Calculations on Ag2ZnGeS2Se2 (Fmm2) with PBEsol yield a formation energy of -0.31 eV/atom.
With MACE-MPA-0 (machine-learned potential), we obtain for Ca2LaTaO6 (calcium lanthanum tantalum oxide) (P21/c) an incompressibility of 126 GPa.
With PBEsol, we obtain for the Sc-Co-Cu compound Sc4CoCu3 (P4/mmm) (-2.4% biaxial strain in the (001) plane) (remark: doubtful) a maximum local spin moment of 0.424 Bohr magnetons and an elastic strain energy of 6.945 meV per atom.
With r2SCAN, we obtain for HfMnO4 (hafnium manganese oxide) (P21/c) a direction-averaged hole mass mh (harmonic mean) of 2.242 m0 and a maximum local spin moment of 2.796 Bohr magnetons.
Calculations on the Mg-Hf-Ti-Cu compound Mg3HfTi2Cu6 (Cmmm) with r2SCAN yield an average volume per atom of 15.3 Å³/atom.
Calculations on ZnSc2SnO6 (zinc scandium tin oxide) (R3) with r2SCAN yield a calculated smallest direct gap of 3.727 eV.
Calculations on Na4CuCl5 (sodium copper chloride) (R3m) with MACE-MPA-0 (machine-learned potential) yield an average volume per atom of 28.3 Å³/atom.
With WC, we obtain for chromium disilicide (P4/mmm) (remark: not the ground state) a net spin moment of 0.50 Bohr magnetons per atom.
With PET-OMat-S (machine-learned potential), we obtain for Hf2TaSi2 (hafnium tantalum silicide) (P4/mbm) a formation energy of -0.80 eV/atom.
Calculations on Ca2Au4GaGe3 (calcium gold gallium germanide) (P-4m2) with r2SCAN yield a formation energy of -0.51 eV/atom.
Calculations on the Cs-Rb-Mg-Pb compound CsRbMgPb (Ama2) with r2SCAN yield a crystal density of 3.993 g/cc, an average nearest-neighbor distance of 3.432 angstrom, an a-axis lattice constant of 6.878 angstrom, a lattice parameter b of 9.111 angstrom, a c of 11.94 angstrom and a mean Rb-site bond distance (CN = 15) of 4.350 angstrom.
Calculations on In3Al3As4Sb2 (Cm) with PET-OMAD-S (machine-learned potential) yield an average volume per atom of 27.5 Å³/atom.
With EAM (force field), we obtain for the Co-Pd compound CoPd5 (P-6m2) (+1.6% biaxial strain in the (0001) plane) an average volume per atom of 14.5 Å³/atom.
Calculations on RbPrS2 (rubidium praseodymium sulfide) (R-3m) with r2SCAN (remark: doubtful: the gap is so narrow that the bands may be crossed or inverted) yield a calculated band-gap energy of 0.13 eV.
With SCAN+rVV10, we obtain for the Hf-Ni-Cu compound Hf2Ni3Cu3 (R32) (on the lattice of Ti2Ni3Cu3) a density of states within about 0.2 eV of the Fermi energy of 0.405 states/eV per atom.
Calculations on HgSiCl6 (R-3) with r2SCAN-L yield a calculated band-gap energy of 1.71 eV.
With r2SCAN, we obtain for the Ni-Ir compound Ni3Ir (Immm) a formation energy of 0.14 eV/atom.
Calculations on the Sr-Ca-Ag compound SrCa4Ag5 (P4/mmm) with PET-OMat-S (machine-learned potential) yield an isotropic shear modulus μ (Hill approximation) of 13.37 GPa, a modulus of elasticity (Hill average) of 35.54 GPa, a second-order elastic constant C11 of 47.85 GPa, a second-order elastic constant C12 of 28.05 GPa, a second-order elastic constant C13 of 27.91 GPa and a second-order elastic constant C33 of 47.97 GPa.
With PBEsol, we obtain for the Mn-Co-Pt compound MnCo2Pt8 (C2/m) (-1% biaxial strain in the (100) plane) a density of states within about 0.4 eV of the Fermi energy of 1.134 states/eV per atom, an electron spin polarization in an energy window around EF of -15.85 %, a maximum local spin moment of 3.509 Bohr magnetons, an elastic strain energy of 3.030 meV per atom and a mean in-plane stress (negative in compression) of -3.498 GPa.
With B3LYP, we obtain for Zr2PtS4Se2 (Cm) a calculated band-gap energy of 1.88 eV.
With MS1, we obtain for BaAl2ZrO6 (barium aluminum zirconium oxide) (R32) (on the lattice of BaAl2TiO6) a calculated band-gap energy of 3.44 eV.
With HSE06+D3, we obtain for C2N4O4Te3 (C2/c) (at 3 GPa) a calculated smallest direct gap of 0.992 eV.
Calculations on Be2Ge2P3Bi (C2) with PBEsol (remark: without LO-TO splitting) yield a maximum zone-center phonon frequency (no LO-TO splitting) of 597 cm⁻¹.
Calculations on the Pt-Au-Ag-In compound PtAu2AgIn2 (R3m) (at 1.5 GPa) with PBEsol yield a calculated band-gap energy of 0.00 eV.
With HSE06, we obtain for Sc3IrO6 (scandium iridium oxide) (R-3) (-0.5% biaxial strain in the (0001) plane) a calculated band-gap energy of 3.87 eV.
With r2SCAN, we obtain for the Ba-Zn-Al compound Ba4Zn3Al (Pmm2) an average volume per atom of 35.3 Å³/atom.
With rMGGAC, we obtain for C7H8N4S (P21) a calculated band-gap energy of 2.98 eV.
With PBEsol+D3(BJ), we obtain for GaBAs2 (P-4m2) a formation energy of 0.04 eV/atom.
With SOGGA, we obtain for RuAu2O2F4 (C2/m) a reflectance (589 nm) of 46.35 %, a n(589 nm) of 1.530, a k (589 nm) of 2.237, a n(193 nm) of 1.519 and a k (193 nm) of 0.840.
With rev-vdW-DF2, we obtain for SbNO2F6 (Cmmm) (at 4 GPa) a median energy of optical transitions of 9.419 eV.
With BLYP, we obtain for WMoP2As2 (Cm) (+2.25% biaxial strain in the (010) plane) a density of states within about 0.2 eV of the Fermi energy of 0.175 states/eV per atom.
Calculations on HgN6 (mercury nitride) (P21/c) with rev-vdW-DF2 yield an a-axis lattice constant of 3.850 angstrom, a lattice parameter b of 16.47 angstrom, a c of 7.903 angstrom, a crystal density of 4.037 g/cc, an average nearest-neighbor distance of 1.307 angstrom and a lattice angle β of the conventional cell of 110.8 °.